Calculated properties

HSE06 predicts that poitevinite (CuSO₄·H₂O) has a computed least direct gap of 4.23 eV.
HSE06 gives Br₅GaH₂ in P1 a computed least direct gap of 4.65 eV and a computed band gap with spin-orbit coupling of 4.56 eV.